{"compound": "Ti3Fe2Pd", "system": "thin (110)-oriented layer, thickness t ≈ 8 Å (ordered-cell indices), Ru substitution at the outermost Fe sites", "method": "r2SCAN meta-GGA", "work function Φ [eV]": 4.52}
{"compound": "orthorhombic Nb6Mo5Ge (001) surface", "space_group": "Immm, #71", "system": "20.3 Å thick film", "method": "r2SCAN meta-GGA", "work function Φ [eV]": 4.76}